crystal & space group & functional & E$_{form}$ [eV/atom] \\
\hline
ZrCrSi & P-62m & r2SCAN meta-GGA & -0.6 \\
Y$_{2}$Sc$_{2}$ZrP$_{3}$ & P2$_{1}$/c & r²SCAN+rVV10 & -1.3 \\